According to DFT-HSE06, Ni₄In (#74) (remark: doubtful: it includes the strain energy of another functional's geometry) has a ΔH_f of -0.1 eV/atom. At the DFT (LDA) level, Cs₂TiF₂Cl₄ (#12) shows a ΔH_f of -2.7 eV/atom. At the optPBE-vdW level, C8H4N2O2 (P21/c) (remark: doubtful: it includes the strain energy of another functional's geometry) shows a ΔH_f of -0.2 eV/atom. According to MACE-MPA-0 (machine-learned potential), PbGe₃Te₄ (#221) has a ΔH_f of -0.1 eV/atom. At the DFT-HSE06 level, Ca₆Zn₂N (#225) shows a ΔH_f of -0.3 eV/atom. According to DFT-HSE06, Ta₅Cu (#12) has a ΔH_f of 0.2 eV/atom. At the WC level, Si5GeN8 (Cc) (remark: doubtful: it includes the strain energy of another functional's geometry) shows a ΔH_f of -1.0 eV/atom. According to vdW-DF-C09, ordered TiS₁.₂₅Te₀.₇₅ (#6) (remark: doubtful: it includes the strain energy of another functional's geometry) has a ΔH_f of -1.3 eV/atom. At the WC level, LuBiC₃N₆ (#146) (remark: doubtful: it includes the strain energy of another functional's geometry) shows a ΔH_f of -0.3 eV/atom. Experimentally, GeO2 (phase not stated) has a formation enthalpy of -580 kJ/mol, or -2.004 eV/atom (298 K). At the rev-vdW-DF2 level, GeO2 (Fm-3m) shows a ΔH_f of -1.2 eV/atom. At the DFT-PBEsol level, Co₄PtNiAl₂ (#65) shows a ΔH_f of -0.3 eV/atom. At the PET-OMat-S (machine-learned potential) level, Ge₂Al₂S₅ (#164) (remark: doubtful: it includes the strain energy of another functional's geometry) shows a ΔH_f of -0.6 eV/atom. According to DFT-HSE06, Rh4Sb4SeS3 (R3) has a ΔH_f of -0.8 eV/atom. According to DFT-PBEsol, C₈H₆N₂O₂Se₄ (#2) (remark: doubtful: it includes the strain energy of another functional's geometry) has a ΔH_f of -0.1 eV/atom. At the DFT-PBEsol level, Ru₂NiCu₂Al₅ (#8) shows a ΔH_f of -0.4 eV/atom. At the optB88-vdW level, PbZn₂O₃ (#71) shows a ΔH_f of -1.4 eV/atom. According to DFT-PBEsol, Hg4SSeTe2 (I-4) has a ΔH_f of -0.2 eV/atom. Measurements on Sr3Al2O6 (Pa-3) find a formation enthalpy of -844.79 kcal/mol (298 K). At the PBEsol+D3(BJ) level, tristrontium aluminate (Sr₃Al₂O₆) (#139) (remark: doubtful: it includes the strain energy of another functional's geometry) shows a ΔH_f of -3.2 eV/atom. According to BLYP, SrZrSb₂ (#166) (remark: doubtful: it includes the strain energy of another functional's geometry) has a ΔH_f of -0.9 eV/atom. At the DFT-r2SCAN level, CsRbOsCl₄Br₂ (#119) shows a ΔH_f of -1.4 eV/atom. At the MACE-MPA-0 (machine-learned potential) level, NbWCr₂ (#225) shows a ΔH_f of 0.0 eV/atom. At the r2SCAN+rVV10 level, ordered Hf₀.₆Ti₀.₄Se₁.₄Te₀.₆ (#156) shows a ΔH_f of -1.3 eV/atom. At the MACE-MPA-0 (machine-learned potential) level, Hf₂ZrSiO₈ (#35) shows a ΔH_f of -3.3 eV/atom. According to SCAN+rVV10, Li₂InBS₄ (#40) (remark: doubtful: it includes the strain energy of another functional's geometry) has a ΔH_f of -1.0 eV/atom. According to DFT (LDA), FeAgCu₂ (#119) has a ΔH_f of 0.3 eV/atom. At the MACE-MPA-0 (machine-learned potential) level, Hg3PbTe4 (P-43m) shows a ΔH_f of -0.2 eV/atom. According to rev-vdW-DF2, Ag₂TeBr₆ (#148) (ordered, space group R3, 33% unlike pairs) has a ΔH_f of -0.4 eV/atom. At the DFT-HSE06 level, Cu₂In₃Si₂ (#12) (remark: doubtful: it relaxed to a cell whose proportions differ from the given one's by over 8%) shows a ΔH_f of 0.2 eV/atom. According to MACE-MPA-0 (machine-learned potential), Au5GaP (P4/mmm) has a ΔH_f of 0.1 eV/atom. According to PET-OMat-S (machine-learned potential), TiNbAlC (#164) has a ΔH_f of -0.6 eV/atom. At the PET-OMAD-S (machine-learned potential) level, NbMo3Se6Te2 (P3m1) (remark: doubtful: it includes the strain energy of another functional's geometry) shows a ΔH_f of -0.6 eV/atom. At the r2SCAN+rVV10 level, FePtB₂ (#38) (remark: doubtful: it includes the strain energy of another functional's geometry) shows a ΔH_f of -0.1 eV/atom.